With PBE+D3, we obtain for an ultrathin sheet of In$_4$AlGaSe$_6$ (remark: doubtful: it includes the strain energy of another functional's geometry) a mixing energy relative to isostructural In$_2$GaSe$_3$ and In$_2$AlSe$_3$ sheets of 0.581 meV/atom.